Calculated properties

At the r²SCAN with HSE06 band edges level, a platinum dopant on a boron site in Al7BN8 (Cm) (an ordered alloy) shows a lowest stable charge of -3 e.

According to HSE06, a manganese dopant on a zirconium site in Pb2ZrTiO6 (PZT 50/50) (R3m) (remark: the carriers may be the host's own; a charge may not be stable; a further charge may be stable; this method missed its lab check) has a lowest stable charge of -3 e.

At the r²SCAN with HSE06 band edges level, a chromium dopant on an aluminum site in YAG (yttrium aluminum garnet) (on the 16a site with 6 O neighbours at a mean 1.92 Å) (remark: the carriers may be the host's own; a charge may not be stable; this method missed its lab check) shows a lowest stable charge of -1 e.

According to HSE06, a bromine dopant on an oxygen site in rhombohedral yttrium oxyfluoride (R-3m) (remark: the carriers may be the host's own; a charge may not be stable; a further charge may be stable; this method missed its lab check) has a lowest stable charge of -1 e.